First-principles data

1. hydroxylated α-Al₂O₃(11̄02) surface with 4.1 terminal and 4.1 bridging OH groups per nm², C atom (bonded to 3 H and C) of intact adsorbed acetic acid, at a coverage of 0.82/nm²: HSE06 ΔSCF on r2SCAN+rVV10 geometries (remark: a bond of the surface opens) C 1s core ionization energy (relative to the vacuum level of the surface with no adsorbate, calibrated using one experimental peak) 290.06 eV
2. clean monoclinic ZrO₂(1̄11) slab, C atom (bonded to 2 H, N and C; one of 3 alike) of intact adsorbed Zr(NEtMe)4, at a coverage of 0.75/nm²: PBEsol ΔSCF on r2SCAN+rVV10 geometries (remark: its lab check passed, but had no case like this) C 1s core ionization energy (relative to the vacuum level of the surface with no adsorbate, calibrated using one experimental peak) 290.31 eV
3. bare TiN(100), C atom (in C10H24N3W; bonded to 3 H and C; one of 6 alike) of the adsorbed product of the step W(NtBu)2(NMe2)2 → W(NtBu)2(NMe2)* + NMe2*, coverage 0.86 per nm²: r2SCAN ΔSCF on r2SCAN+rVV10 geometries (remark: its lab check passed, but had no case like this; the product may have lower forms; the hole is probably overscreened in this small cell) C 1s core-level binding energy relative to EF (calibrated against one experimental peak) 285.52 eV
4. bare (101̄0) facet of hexagonal wurtzite ZnO, C atom (in C2H6Al; bonded to 3 H and Al) of the adsorbed product of the step AlMe3 → AlMe2* + Me*, at a coverage of 0.75/nm²: PBEsol ΔSCF on r2SCAN+rVV10 geometries (remark: its lab check passed, but had no case like this; the product may have lower forms) C 1s core ionization energy (relative to the vacuum level of the surface with no adsorbate, calibrated using one experimental peak) 288.70 eV
5. α-cristobalite SiO2(101) with 2.4 OSiMe3 and 2.4 OH per nm², C atom (in a molecule with no bond to the surface; bonded to H, O and C) of intact adsorbed benzaldehyde, coverage 0.61 per nm²: r2SCAN ΔSCF on r2SCAN+rVV10 geometries (remark: its lab check passed, but had no case like this; one of several forms of this termination; at best metastable, as a reacted form is lower; less sure, as electrons probably drifted into a level that the hole pulls down) C 1s core ionization energy (relative to the vacuum level of the surface with no adsorbate, calibrated using one experimental peak) 292.39 eV
6. adsorbate-free Si(111) (2×2) surface with adatoms and rest atoms, C atom (bonded to 2 H, C and S) of intact adsorbed EtSH, at a coverage of 0.65/nm²: PBEsol ΔSCF on r2SCAN+rVV10 geometries (remark: its lab check passed, but had no case like this; the real surface's full reconstruction is left out; at best metastable, as a reacted form is lower; less sure, as electrons probably drifted into a level that the hole pulls down) C 1s core ionization energy (relative to the vacuum level of the surface with no adsorbate, calibrated using one experimental peak) 291.01 eV